Formula	Space group	System	Method	Average DOS within approximately ±0.2 eV of the Fermi level [states/eV per atom]	Mean magnitude of the group velocity on the Fermi surface [10⁵ m/s]
TaWTiRu	F-43m	on the lattice of TaWMoRu	AM05	0.551	4.658